Computed values

[r²SCAN on HSE06 geometries] c-BN, hydrogen–vacancy defect pair (H_{i}–Vac_{B}), charge 0, spin 1, about C3v symmetry, nucleus: N with 3 B at 1.51 to 1.53 Å, with the most spin, mean of 3 alike (remark: in a test radical the isotropic part was over 25% off the all-electron value): isotropic hyperfine parameter A_iso of ¹⁴N = 25.7 MHz, ¹⁴N anisotropic hyperfine constant b (A∥ = a + 2b) = 13.5 MHz
[HSE] α-GaN, cadmium–calcium defect pair (Cd_{Ga}–Ca_{Ga}), charge +1, spin 3/2, about C1 symmetry, nucleus: N with 3 Ga at 1.96 to 1.98 Å and 1 Ca at 2.26 Å, with the most spin (remark: a state with opposed spins is lower; the ground state is unsure): isotropic hyperfine parameter A_iso of ¹⁴N = 9.25 MHz, ¹⁴N anisotropic hyperfine constant b (A∥ = a + 2b) = 11.8 MHz, quadrupolar coupling constant CQ for nitrogen-14 = 3.93 MHz, η = 0.05, Voronoi spin population of the atom = 0.753 electrons, s-orbital spin population in the atom's PAW sphere = 0.020 electrons